First-principles data

According to DFT-PBE, Si$_{2}$CO$_{6}$ (C2) (ε_[010] = +2%, uniaxial) has a hole effective mass (harmonic mean over directions) of 2.646 m_e, a strain energy E$_{s}$ of 1.513 meV atom⁻¹ and a σ$_{uniaxial}$ (tensile > 0) of 2.620 GPa.

At the rev-vdW-DF2 level, ZrPtSe$_{4}$ (P2$_{1}$/m) (remark: doubtful) shows a hole effective mass (harmonic mean over directions) of 0.589 m_e.

At the DFT-PBEsol level, Ga$_{7}$AlP$_{3}$As$_{5}$ (Pm) ((001)-plane biaxial strain: +2%) shows a hole effective mass (harmonic mean over directions) of 0.129 m_e, a strain energy E$_{s}$ of 8.614 meV atom⁻¹ and a mean in-plane stress σ$_{∥}$ (positive = tensile) of 3.192 GPa.

At the DFT-PBEsol level, cubic Y$_{2}$O$_{3}$ (remark: doubtful) shows a hole effective mass (harmonic mean over directions) of 4.537 m_e.

At the DFT-PBE level, Al$_{3}$P$_{2}$As (P3m1) shows a hole effective mass (harmonic mean over directions) of 0.315 m_e.

At the DFT-PBEsol level, LiInO$_{2}$ (I4$_{1}$/amd) shows a hole effective mass (harmonic mean over directions) of 1.020 m_e.

At the DFT-PBE level, LaYAl$_{2}$O$_{6}$ (R32) (remark: doubtful) shows a hole effective mass (harmonic mean over directions) of 1.006 m_e.

At the PW91 level, SrHgPI (Pmm2) (remark: doubtful) shows a hole effective mass (harmonic mean over directions) of 0.927 m_e.

At the DFT-PBE level, Sr$_{2}$HfSnO$_{6}$ (I4/m) (remark: doubtful) shows a hole effective mass (harmonic mean over directions) of 2.215 m_e.

According to DFT-PBE, ordered K$_{0.5}$Na$_{0.5}$Cl (P$\bar{3}$m1) has a hole effective mass (harmonic mean over directions) of 1.528 m_e.

At the DFT-PBE level, Mg$_{6}$CdZnO$_{8}$ (C2/m) (+2.25% axial strain along [100] at fixed cross-section) shows a hole effective mass (harmonic mean over directions) of 1.048 m_e, a strain energy E$_{s}$ of 4.442 meV atom⁻¹ and a σ$_{uniaxial}$ (tensile > 0) of 6.489 GPa.

At the WC level, a 2D slab of GeS (biaxially strained in plane by -1.2%) shows a hole effective mass (harmonic mean over directions) of 0.158 m_e.

According to rev-vdW-DF2, Ge₄SSeTe₂ (Pm) has a hole effective mass (harmonic mean over directions) of 0.197 m_e.

According to DFT-PBE, ordered Ta$_{0.5}$Nb$_{0.5}$N (Imm2) has a hole effective mass (harmonic mean over directions) of 0.164 m_e.

At the r²SCAN+D3(BJ) level, HgCl (I4/mmm) (+1% biaxial strain in the (100) plane) (remark: doubtful) shows a hole effective mass (harmonic mean over directions) of 1.410 m_e.

According to DFT (LDA), YScInN3 (P3m1) (remark: doubtful) has a hole effective mass (harmonic mean over directions) of 0.410 m_e.